At the HSE06 level, the tetragonal Cu5Pd2Rh(100) surface [I4/mmm, no. 139] (9.5 Å film) shows a work function of 4.81 eV.

According to PBEsol, the hexagonal Zr4C2TeSe(11-20) surface [P-6m2, no. 187] (8.7 Å film) has a work function of 3.70 eV.

At the HSE03 level, the monoclinic CuFeZr3(100) surface [C2/m, no. 12] (3.9 Å film) shows a work function of 2.91 eV.

At the HSE06 level, the tetragonal Sc4PS4(110) surface [I4/m, no. 87] (17.3 Å film) shows a work function of 3.41 eV.